Simulation summary

formula, symmetry, case, theory, remark, result
monoclinic Ca₃TaO₆, C2/m, +4.5% biaxial strain in the (100) plane, AM05, -, cell volume per atom 14 Å^3/atom
FePt2Ni, P4/mmm, +1.5% biaxial strain in the (001) plane, rMS-RPBEl, -, "near-Fermi-level density of states (DOS, window half-width ≈ 0.2 eV) 0.676 states/eV per atom; mean carrier speed at the Fermi energy 4.022 10⁵ m/s; spin polarisation of the electronic states near the Fermi level -56.06 %; maximum local spin moment 3.356 μ_B; energy difference ΔE with respect to the unstrained lattice 5.584 meV atom⁻¹; average in-plane stress (tensile positive) 4.441 GPa"
tetragonal Ga₂Te₅, I4/m, +1% uniaxial strain along [100], r2SCAN, doubtful, hole conductivity effective mass (directional harmonic mean) 0.484 m_0
rhombohedral ordered AlAs₀.₅Sb₀.₅, R3m, -, PBEsol, -, hole conductivity effective mass (directional harmonic mean) 0.217 m_0; arithmetic mean of the Voigt and Reuss shear moduli 32.68 GPa; Young's modulus E in the Hill approximation 83.17 GPa; elastic tensor component C11 109.3 GPa; elastic tensor component C12 37.98 GPa